First-principles data

Task: estimate the revPBE result for IrPtGeSi(010) surface [P2_1/m, monoclinic] (t_film = 7.2 Å).
Answer: calculated energy gap 0.00 eV